DFT results

compound & symmetry & case & method & result \\
\hline
V$_{2}$MoSi(110) & Ama2 & 5.8 Å thick film & HSE & theoretical electronic band gap 0.00 eV \\
HfTiMoNi & P4mm & V$_{\mathrm{Ni}}^{×}$, 32-site supercell & r²SCAN & density of states within about 0.4 eV of the Fermi energy 0.853 states/eV per atom \\
LaSbO$_{4}$(001) & I4$_{1}$/a & 8.7 Å thick film & HSE & surface energy per unit area 0.77 J/m2 \\
Ti5Cu3Al2 & P3m1 & neutral Cu vacancy (site 3 of 3), 40-atom cell & HSE & density of states within about 0.4 eV of the Fermi energy 0.514 states/eV per atom \\